Calculated properties

r2SCAN predicts that Al4Ag (space group I4/mmm, no. 139) has a volume of 16.2 Å³ per atom. r2SCAN predicts that Sn3Pd5Mn (space group P6_3/mcm, no. 193) has a mean Bader charge (Mn) of 0.77 e, a mean Bader charge (Pd) of -0.54 e and a mean Bader charge (Sn) of 0.64 e. r2SCAN+U predicts that VF3 (space group I4_1/a, no. 88) has an electrons per atom (filled shells, V 3d) of 2.9, a band centre from the valence band top (filled shells, V 3d) of -2.64 eV, an electrons per atom (filled shells, F 2p) of 5.6 and a band centre from the valence band top (filled shells, F 2p) of -5.16 eV. r2SCAN predicts that TiCaF6 (space group C2/m, no. 12) has an electron mass (along b) of 8.5 m_e, an electron mass (at 16° from the normal to the ab plane) of 8.9 m_e and an electron mass (at 16° from a) of 9.1 m_e. r2SCAN predicts that NbWMo14 (space group P4/mmm) has a plasma frequency of 6.81 eV, a rms Fermi velocity of 7.39 ×10⁵ m/s, a resistivity times mean free path of 8.69 ×10⁻¹⁶ Ω m², a lowest plasma frequency of 6.79 eV, a highest plasma frequency of 6.83 eV and a resistivity times mean free path along best axis of 8.67 ×10⁻¹⁶ Ω m². r2SCAN predicts that Ga2Cu5Y (space group Immm, no. 71) has a states at the Fermi level per eV per atom of its element (Y 4d) of 0.70, a states at the Fermi level per eV per atom of its element (Cu 3d) of 0.11, a states at the Fermi level per eV per atom of its element (Ga 4s) of 0.056 and a states at the Fermi level per eV per atom of its element (Ga 4p) of 0.52. r2SCAN predicts that PuYbO4 (space group R-3m, no. 166) has an electron density of states mass of 9.8 m_e, an effective density of conduction states at 300 K of 7.7e+20 per cm³, a distance to the next conduction band of its spin of 0.65 eV, a distance to the conduction bottom of the other spin of 1.49 eV, a hole mass of 2.0 m_e and a hole density of states mass of 2.2 m_e. r2SCAN predicts that AuRb3H6 (space group I4/mmm, no. 139) has a mean Bader charge (Rb) of 0.80 e, a mean Bader charge (Au) of 0.07 e and a mean Bader charge (H) of -0.41 e. r2SCAN predicts that IrLaBN (space group P4/nmm, no. 129) has a mean Bader charge (La) of 1.79 e, a mean Bader charge (Ir) of -0.69 e, a mean Bader charge (B) of 0.88 e and a mean Bader charge (N) of -1.98 e. r2SCAN predicts that LaRhAuSi2 (space group I-4m2) has a mean Bader basin volume (La) of 20.5 Å³, a mean Bader basin volume (Rh) of 19.3 Å³, a mean Bader basin volume (Au) of 21.5 Å³ and a mean Bader basin volume (Si) of 15.6 Å³. HSE06 predicts that Y4N2Te3 (space group P2_1/c, no. 14) has a calculated band gap of 2.30 eV. r2SCAN gives PdYbGe2 (space group Immm, no. 71) a mean Bader charge (Yb) of 1.46 e, a mean Bader charge (Pd) of -0.87 e and a mean Bader charge (Ge) of -0.29 e. r2SCAN gives ZnRh2YCa (space group Imm2, no. 44) a unscreened plasma energy of free electrons of 4.15 eV, a least unscreened plasma energy over polarisations of 3.71 eV, a lowest plasmon of 11.90 eV, a plasmonic quality −ε1/ε2 at 633 nm of 0.00, a sunlight absorbed by an opaque piece of 46 % and a daylight through a 10 nm film of 31 %. r2SCAN+rVV10 predicts that Y8BTe3Se3 (space group R-3m, no. 166) has a states at the Fermi level per eV per atom of its element (Y 4d) of 0.84, a states at the Fermi level per eV per atom of its element (B 2p) of 0.067, a states at the Fermi level per eV per atom of its element (Te 5s) of 0.005, a states at the Fermi level per eV per atom of its element (Te 5p) of 0.071 and a states at the Fermi level per eV per atom of its element (Se 4p) of 0.049. HSE06 gives TaY2NaO6 (space group R3, no. 146) a calculated least direct gap of 6.21 eV, a calculated band gap with spin-orbit coupling of 6.13 eV and a calculated least direct gap with spin-orbit coupling of 6.15 eV. HSE06 predicts that IrRh3Ba2Sb4 (space group P-4m2, no. 115) has a sizes of the largest moments within atomic spheres (Rh) of 0.52 μB and a sizes of the largest moments within atomic spheres (Ir) of 0.41 μB. r2SCAN+U gives NiCo2O4 (space group Imma) a calculated least direct gap slope with log volume of 1.17 eV, a log moment slope with log volume of 1.39 and a hydrostatic bulk modulus of 206 GPa. r2SCAN predicts that ZrCu3Fr2F12 (space group R-3m, no. 166) has an effective density of valence states at 300 K of 5.1e+20 per cm³, a distance to the next valence band of its spin of 0.03 eV and a distance to the valence top of the other spin of 0.04 eV. r2SCAN gives Mo2TaB4 (space group Immm, no. 71) a states at the Fermi level per eV per atom of its element (Ta 5d) of 0.37, a states at the Fermi level per eV per atom of its element (Mo 4d) of 0.78 and a states at the Fermi level per eV per atom of its element (B 2p) of 0.081. r2SCAN predicts that NaSrFeH6 (space group F-43m) has a mean Bader basin volume (Na) of 9.3 Å³, a mean Bader basin volume (Sr) of 18.1 Å³, a mean Bader basin volume (Fe) of 11.2 Å³ and a mean Bader basin volume (H) of 9.8 Å³. r2SCAN predicts that Cu4Zr3Si4 (space group Immm, no. 71) has an electrons per atom (filled shells, Zr 4d) of 3.2, a band centre from the Fermi level (filled shells, Zr 4d) of -2.36 eV, an electrons per atom (filled shells, Cu 3d) of 9.7, a band centre from the Fermi level (filled shells, Cu 3d) of -4.08 eV, an electrons per atom (filled shells, Si 3p) of 3.3 and a band centre from the Fermi level (filled shells, Si 3p) of -3.72 eV. r2SCAN gives AlCu3Ca2Si4 (space group P-4m2, no. 115) a states at the Fermi level per eV per atom of its element (Ca 3d) of 0.17, a states at the Fermi level per eV per atom of its element (Cu 3d) of 0.10, a states at the Fermi level per eV per atom of its element (Al 3p) of 0.062 and a states at the Fermi level per eV per atom of its element (Si 3p) of 0.29. r2SCAN predicts that CoCuTe4 (space group C2/m, no. 12) has a quadrupole coupling size (Co) of 9.73 MHz and a highest NQR line (Co) of 2.07 MHz. r2SCAN+rVV10 gives Na2TlSn2Cl7 (space group Imm2) a mean electron effective mass of 0.47 electron masses. r2SCAN predicts that NdBC (space group P2_12_12_1, no. 19) (remark: metallic, and in good metals electrons carry most of the heat) has a bulk over shear modulus of 1.81, a longitudinal sound speed of 5.61 km/s, a transverse sound speed of 3.16 km/s, a mean sound speed of 3.52 km/s, a Debye temperature of 428 K and a minimum lattice thermal conductivity of 1.1 W/(m K). r2SCAN+U predicts that NiSbO4 (space group Imma) has an electron mass (along a) of 1.4 m_e, an electron mass (along b) of 6.6 m_e and an electron mass (along c) of 8.0 m_e. r2SCAN+rVV10 predicts that La2GeS (space group I4_1/amd, no. 141) has a mean Bader basin volume (La) of 23.4 Å³, a mean Bader basin volume (Ge) of 35.5 Å³ and a mean Bader basin volume (S) of 29.9 Å³. r2SCAN+rVV10 predicts that RuTlKO4 (space group P-1, no. 2) has a nearest neighbours (Ru–O) of 1.76 Å, a nearest neighbours (K–O) of 2.62 Å and a nearest neighbours (Tl–O) of 2.64 Å. r2SCAN predicts that Ir3Ho5 (space group P6_3/mcm, no. 193) has a resistivity times mean free path along worst axis of 34.2 ×10⁻¹⁶ Ω m². r2SCAN gives CuPtTi2 (space group P4/mmm, no. 123) a states at the Fermi level of 0.84 per eV per atom. r2SCAN + SOC predicts that CdCa2Cs3Br9 (space group P-3m1, no. 164) has a valence spin splitting of 0.00 meV, a valence spin splitting coefficient α of 0.00 eV Å, a conduction spin splitting of 0.00 meV and a conduction spin splitting coefficient α of 0.00 eV Å. r2SCAN gives the 193Ir Mössbauer spectrum of La2Ir3PdGa4 (space group P-4m2) a mean isomer shift against Ir metal of 0.74 mm/s.